Calculated properties

DFT (r2SCAN) predicts that orthorhombic Ti3CuB4 (Pmmm) has a volume of 10 Å³/atom.